First-principles data

| compound | system | functional | remark | result |
|---|---|---|---|---|
| bare rutile GeO₂(110) | ordered monolayer of the alcohol C10H5F17O (R-OH → RO* + H*, R = 1H,1H,2H,2H-perfluorodecyl, H* on a surface anion), Γ = 2.8 molecules nm⁻², 1/cell | rev-vdW-DF2 | this kind of calculation missed its lab check; sensitive to the slab's thickness; such changes were mostly too negative | change in work function after coating, taken as the vacuum-level step with band bending neglected -0.10 eV |
| bare TiN(100) surface | ordered monolayer of the thiol C6H5F9S (R-SH → RS* + ½ H2, R = 1H,1H,2H,2H-perfluorohexyl), Γ = 2.8 molecules nm⁻², 1/cell | BEEF-vdW on rev-vdW-DF2 geometries | this kind of calculation missed its lab check; such changes were mostly too negative | work function difference (coated minus uncoated) 1.53 eV |
| bare TiC(100) | ordered monolayer of the thiol C18H38S (R-SH → RS* + ½ H2, R = octadecyl), 4.29 molecules per nm², 2 per cell | BEEF-vdW on rev-vdW-DF2 geometries | this kind of calculation missed its lab check; such changes were mostly too negative | work function difference (coated minus uncoated) -1.78 eV |
| bare AlN(101̄0) surface | ordered monolayer of the sulfonic acid C6H6O3S (R-SO3H → RSO3* + H*, R = phenyl, H* on a surface anion), Γ = 3.24 molecules nm⁻², 1/cell | rev-vdW-DF2 | this kind of calculation missed its lab check; such changes were mostly too negative | change in work function after coating, taken as the vacuum-level step with band bending neglected -1.56 eV |
| bare RuAl(110) surface | ordered monolayer of the phosphonic acid C11H23O3P (R-PO(OH)2 → RPO3H* + ½ H2, R = undec-10-enyl), Γ = 3.19 molecules nm⁻², 2/cell | optB88-vdW on rev-vdW-DF2 geometries | this kind of calculation missed its lab check; r2SCAN+rVV10's magnetism here may be an artefact; such changes were mostly too negative; noisy by about 0.05 eV | work function difference (coated minus uncoated) -1.22 eV |
| bare Ru(0001) surface | ordered monolayer of the amine C10H6F17N (R-NH2 → RNH2*, R = 1H,1H,2H,2H-perfluorodecyl), Γ = 2.27 molecules nm⁻², 1/cell | r²SCAN+rVV10 on rev-vdW-DF2 geometries | this kind of calculation missed its lab check; such changes were mostly too negative | work function difference (coated minus uncoated) -1.10 eV |
| uncoated hexagonal La₂O₃ (0001) | ordered monolayer of the amine C6H7N (R-NH2 → RNH2*, R = phenyl), Γ = 3.74 molecules nm⁻², 2/cell | r²SCAN+rVV10 on rev-vdW-DF2 geometries | this kind of calculation missed its lab check; such changes were mostly too negative | change in work function after coating, taken as the vacuum-level step with band bending neglected -0.49 eV |
| bare Ag(111) surface | ordered monolayer of the thiol C12H23F3S (R-SH → RS* + ½ H2, R = 12,12,12-trifluorododecyl), Γ = 3.47 molecules nm⁻², 1/cell | optB88-vdW on rev-vdW-DF2 geometries | this kind of calculation missed its lab check; without the metal adatoms that real thiolates bind; such changes were mostly too negative; noisy by about 0.05 eV | work function difference (coated minus uncoated) 0.45 eV |
| bare Al(111) | ordered monolayer of the alkyne C10H18 (R-C≡CH → RCC* + ½ H2, R = octyl), 4.84 molecules per nm², 1 per cell | BEEF-vdW on rev-vdW-DF2 geometries | this kind of calculation missed its lab check; such changes were mostly too negative; a thicker slab binds a little more weakly | work function difference (coated minus uncoated) -1.38 eV |
| bare Ir(111) surface | ordered monolayer of the alcohol C8H18O (R-OH → RO* + ½ H2, R = octyl), Γ = 4.49 molecules nm⁻², 2/cell | r²SCAN+rVV10 on rev-vdW-DF2 geometries | this kind of calculation missed its lab check; such changes were mostly too negative | work function difference (coated minus uncoated) -0.98 eV |
| bare Cu(110) surface | ordered monolayer of the carboxylic acid C19H38O2 (R-COOH → RCOO* + ½ H2, R = octadecyl), Γ = 3.72 molecules nm⁻², 1/cell | r²SCAN+rVV10 on rev-vdW-DF2 geometries | this kind of calculation missed its lab check; such changes were mostly too negative; a thicker slab binds a little more weakly | work function difference (coated minus uncoated) -0.28 eV |
| bare Au(111) surface | ordered monolayer of the alcohol C4H10O (R-OH → RO* + ½ H2, R = butyl), Γ = 5.49 molecules nm⁻², 2/cell | BEEF-vdW on rev-vdW-DF2 geometries | this kind of calculation missed its lab check; such changes were mostly too negative; without the herringbone reconstruction | work function difference (coated minus uncoated) -0.46 eV |
| bare RuO₂(110) surface | ordered monolayer of the sulfonic acid C6H6O3S (R-SO3H → RSO3* + H*, R = phenyl, H* on a surface anion), Γ = 2.55 molecules nm⁻², 1/cell | optB88-vdW on rev-vdW-DF2 geometries | this kind of calculation missed its lab check; r2SCAN+rVV10's magnetism here may be an artefact; such changes were mostly too negative; noisy by about 0.05 eV; without spin, though the layer may be magnetic | work function difference (coated minus uncoated) -0.63 eV |
| adsorbate-free wurtzite-structure ZnO(101̄0) | ordered monolayer of the phosphonic acid C2H7O3P (R-PO(OH)2 → RPO3H* + H*, R = ethyl, H* on a surface anion), Γ = 2.98 molecules nm⁻², 1/cell | optB88-vdW on rev-vdW-DF2 geometries | this kind of calculation missed its lab check; such changes were mostly too negative | change in work function after coating, taken as the vacuum-level step with band bending neglected -0.59 eV |
| unmodified WO₃(001) in the monoclinic phase | ordered monolayer of the phosphonic acid C11H26NO3P (R-PO(OH)2 → RPO3H* + H*, R = 11-aminoundecyl, H* on a surface anion), Γ = 1.84 molecules nm⁻², 1/cell | rev-vdW-DF2 | this kind of calculation missed its lab check; such changes were mostly too negative; protons moved, so the layer isn't quite the equation's product | change in work function after coating, taken as the vacuum-level step with band bending neglected -1.11 eV |
| bare Ta(110) surface | ordered monolayer of C6H6O (R-OH → RO* + ½ H2, R = phenyl), Γ = 5.21 molecules nm⁻², 2/cell | BEEF-vdW on rev-vdW-DF2 geometries | this kind of calculation missed its lab check; such changes were mostly too negative | work function difference (coated minus uncoated) -1.96 eV |
| hydroxylated m-ZrO₂ (1̄11) facet with 4.5 bridging OH groups per nm² | ordered monolayer of the aminosilane C12H29NSi (O-H* + R-SiMe2(NMe2) → O-SiMe2R* + HNMe2, R = octyl), Γ = 2.25 molecules nm⁻², 1/cell | rev-vdW-DF2 | this kind of calculation missed its lab check; such changes were mostly too negative; includes a rearrangement of the surface | change in work function after coating, taken as the vacuum-level step with band bending neglected 0.15 eV |
| hydroxylated monoclinic HfO2(001), with 7.6 bridging OH per nm² | ordered monolayer of the silanetriol C18H40O3Si (O-H* + R-Si(OH)3 → O-Si(OH)2R* + H2O, R = octadecyl), 3.79 molecules per nm², 1 per cell | rev-vdW-DF2 | this kind of calculation missed its lab check; such changes were mostly too negative; the silanes aren't cross-linked | change in work function after coating, taken as the vacuum-level step with band bending neglected -0.64 eV |
| bare Re(0001) surface | ordered monolayer of the thiol C10H5F17S (R-SH → RS* + ½ H2, R = 1H,1H,2H,2H-perfluorodecyl), Γ = 3.05 molecules nm⁻², 1/cell | rev-vdW-DF2 | this kind of calculation missed its lab check; such changes were mostly too negative | work function difference (coated minus uncoated) -0.25 eV |
| bare Pd(111) | ordered monolayer of the amine C6H7N (R-NH2 → RNH2*, R = phenyl), 4.36 molecules per nm², 2 per cell | rev-vdW-DF2 | this kind of calculation missed its lab check; r2SCAN+rVV10's magnetism here may be an artefact; such changes were mostly too negative; not every molecule is bonded to the surface | work function difference (coated minus uncoated) -1.76 eV |
| H-covered diamond(111) with one H per top C site | ordered monolayer of the alkene C12H7F17 (C-H* + R-CH=CH2 → C-CH2CH2R*, R = 1H,1H,2H,2H-perfluorodecyl), Γ = 3.04 molecules nm⁻², 1/cell | BEEF-vdW on rev-vdW-DF2 geometries | this kind of calculation missed its lab check; such changes were mostly too negative | change in work function after coating, taken as the vacuum-level step with band bending neglected 0.54 eV |
| bare Nb(110) surface | ordered monolayer of the thiol C4H10S (R-SH → RS* + ½ H2, R = butyl), Γ = 3.72 molecules nm⁻², 2/cell | optB88-vdW on rev-vdW-DF2 geometries | this kind of calculation missed its lab check; such changes were mostly too negative; noisy by about 0.05 eV | work function difference (coated minus uncoated) -1.88 eV |
| bare rutile SnO₂(110) | ordered monolayer of the sulfonic acid C10H5F17O3S (R-SO3H → RSO3* + H*, R = 1H,1H,2H,2H-perfluorodecyl, H* on a surface anion), Γ = 1.86 molecules nm⁻², 2/cell | optB88-vdW on rev-vdW-DF2 geometries | this kind of calculation missed its lab check; sensitive to the slab's thickness; such changes were mostly too negative | change in work function after coating, taken as the vacuum-level step with band bending neglected -0.76 eV |
| bare WC(0001), ending in W | ordered monolayer of the thiol C18H38S (R-SH → RS* + ½ H2, R = octadecyl), Γ = 4.55 molecules nm⁻², 1/cell | r²SCAN+rVV10 on rev-vdW-DF2 geometries | this kind of calculation missed its lab check; such changes were mostly too negative | work function difference (coated minus uncoated) -2.55 eV |
| 4H-SiC(0001):OH, with a 1:1 ratio of OH to top-layer Si atoms | ordered monolayer of the silanetriol C11H26O4Si (O-H* + R-Si(OH)3 → O-Si(OH)2R* + H2O, R = 11-hydroxyundecyl), Γ = 4.88 molecules nm⁻², 2/cell | optB88-vdW on rev-vdW-DF2 geometries | this kind of calculation missed its lab check; on the hexagonally stacked one of this polytype's two terraces; such changes were mostly too negative; the silanes aren't cross-linked; the uncoated slab has two close forms, which differ in work function | change in work function after coating, taken as the vacuum-level step with band bending neglected 1.69 eV |
| bare W(110) | ordered monolayer of the carboxylic acid C8H8O2 (R-COOH → RCOO* + ½ H2, R = benzyl), 3.54 molecules per nm², 1 per cell | optB88-vdW on rev-vdW-DF2 geometries | this kind of calculation missed its lab check; such changes were mostly too negative; noisy by about 0.05 eV | work function difference (coated minus uncoated) -1.70 eV |
| H–Si(110) (one H on each surface Si) | ordered monolayer of the alkene C10H20 (Si-H* + R-CH=CH2 → Si-CH2CH2R*, R = octyl), Γ = 3.19 molecules nm⁻², 2/cell | BEEF-vdW on rev-vdW-DF2 geometries | this kind of calculation missed its lab check; such changes were mostly too negative | change in work function after coating, taken as the vacuum-level step with band bending neglected -0.53 eV |
| bare Rh(111) | ordered monolayer of the phosphonic acid C6H7O3P (R-PO(OH)2 → RPO3* + H2, R = phenyl), 4.6 molecules per nm², 2 per cell | BEEF-vdW on rev-vdW-DF2 geometries | this kind of calculation missed its lab check; such changes were mostly too negative | work function difference (coated minus uncoated) -1.10 eV |
| bare GaN(101̄0) surface | ordered monolayer of the thiol C10H5F17S (R-SH → RS* + H*, R = 1H,1H,2H,2H-perfluorodecyl, H* on a surface anion), Γ = 2.43 molecules nm⁻², 2/cell | rev-vdW-DF2 | this kind of calculation missed its lab check; such changes were mostly too negative | change in work function after coating, taken as the vacuum-level step with band bending neglected 0.20 eV |
| bare Pt(111) surface | ordered monolayer of the alkyne C12H5F17 (R-C≡CH → RCC* + ½ H2, R = 1H,1H,2H,2H-perfluorodecyl), Γ = 3 molecules nm⁻², 1/cell | rev-vdW-DF2 | this kind of calculation missed its lab check; such changes were mostly too negative | work function difference (coated minus uncoated) -0.50 eV |
| bare ZrN(100) surface | ordered monolayer of the carboxylic acid C5H10O2 (R-COOH → RCOO* + ½ H2, R = butyl), Γ = 3.82 molecules nm⁻², 2/cell | optB88-vdW on rev-vdW-DF2 geometries | this kind of calculation missed its lab check; such changes were mostly too negative; noisy by about 0.05 eV | work function difference (coated minus uncoated) 0.21 eV |
| bare NiAl(110) | ordered monolayer of the phosphonic acid C8H19O3P (R-PO(OH)2 → RPO3H* + ½ H2, R = octyl), 3.46 molecules per nm², 2 per cell | BEEF-vdW on rev-vdW-DF2 geometries | this kind of calculation missed its lab check; such changes were mostly too negative | work function difference (coated minus uncoated) -1.61 eV |